Computed values

Task: estimate the r2SCAN meta-GGA result for tetragonal LaNbSi in P4/nmm, No. 129.
Answer: resistivity at 300 K of a square wire 8 nm wide in r2SCAN, with any correction for spin-orbit coupling 62.6 μΩ cm, Drude lifetime of the electrons at 300 K in r2SCAN, with any correction for spin-orbit coupling 11.1 fs, phonon-limited resistivity at 77 K by Ziman's formula in r2SCAN, with any correction for spin-orbit coupling 10.18 μΩ cm, plasma energy in r2SCAN, with any correction for spin-orbit coupling 2.87 eV, rise of the phonon-limited resistivity with temperature at 300 K in r2SCAN, with any correction for spin-orbit coupling 0.353 % per K and ratio of the highest to the lowest resistivity by direction 2.36

Task: estimate the r2SCAN meta-GGA result for the (010) facet of orthorhombic Ga4As2O9 in Pbam, No. 55.
Answer: surface energy 0.6 J/m2